Computed values

formula & symmetry & functional & density of states at the Fermi level [per eV per atom] \\
\hline
intermetallic SrLa2YFe & P4/mmm & DFT (r2SCAN) & 0.75 \\